Nb1 S1 Se1, 2D slab
functional: PBE
density of states within about 0.2 eV of the Fermi level: 0.940 states/eV per atom

Ge11 Si1 [P3m1, trigonal]
functional: GFN1-xTB (tight binding)
volume: 24 Å³ per atom

hexagonal-diamond Ge [P63/mmc, hexagonal], uniaxial strain ∥ [11-20]: -1%
functional: GFN1-xTB (tight binding)
energy relative to the unstrained cell: 0.765 meV/atom
uniaxial stress, positive in tension: -0.989 GPa

ZnSnSb2 [I-42d]
functional: WC
volume: 31 Å³ per atom

Heusler NbRu2Al
functional: PBE
density of states within about 0.2 eV of the Fermi level: 0.077 states/eV per atom

Sn3CuO4 [P4mm]
functional: LDA
remark: doubtful
volume: 16 Å³ per atom

L10 PtPd, -1.5% equibiaxial strain in (001)
functional: rVV10
density of states within about 0.2 eV of the Fermi level: 1.987 states/eV per atom
energy relative to the unstrained cell: 4.497 meV/atom
mean in-plane stress, positive in tension: -2.986 GPa

CoCrO4 [Cmcm]
functional: PBE
net magnetic moment: 0.5 μB per atom

Al4 As1 P3 [P-43m, cubic]
functional: PBE
remark: without LO-TO splitting
highest zone-center phonon frequency: 414 cm⁻¹

Al3 As2 Ga1 P2 [Pm, monoclinic], uniaxial strain ∥ [001]: +2.4%
functional: HSE06@PBE
computed smallest direct gap: 1.935 eV

Ba1 Cl2 [Pnma, orthorhombic], -2.25% equibiaxial strain in (100)
functional: PBEsol
computed band gap: 4.7 eV

BaSrTi2O6 [Pm], +3% uniaxial strain along [100]
functional: revTPSS
remark: doubtful
hole mass (harmonic mean over directions): 1.221 m_e

NaNO2 [Imm2], +0.8% uniaxial strain along [010]
functional: GW (G₀W₀@PBE)
computed smallest direct gap: 6.793 eV
lab value: unstrained NaNO2 (Imm2): optical gap = 3.14 eV (single crystal, 298 K, approximate, optical absorption edge)

Br2 Cs1 I1 Pb1 [Amm2, orthorhombic], uniaxial strain ∥ [100]: -1.5%
functional: PET-OMAD-S+D3(BJ) (machine-learned potential)
energy relative to the unstrained cell: 1.159 meV/atom
uniaxial stress, positive in tension: -0.595 GPa

Mo1 Te8 W3 [P-6m2, hexagonal], +3% equibiaxial strain in (0001)
functional: HSE06@PBE
computed band gap: 0.9 eV

Mo5 N6 Zr1 [C2/m, monoclinic], +2% equibiaxial strain in (010)
functional: PBEsol
volume: 10 Å³ per atom